amorphous SiO2 with a surface OH density of 4.1 nm⁻², band of the antisymmetric Si-O stretch of O bonded to two Si (one mode per cell) at the reacting site after the step O-H* + SiPh(OMe)3 → O-SiPh(OMe)2* + MeOH, slab model with a cell area of 1.5 nm² by rev-vdW-DF2 (remark: one small patch, and a learned potential made the glass; the product may have lower forms) => average interatomic distance in the bonds that stretch 1.656 angstrom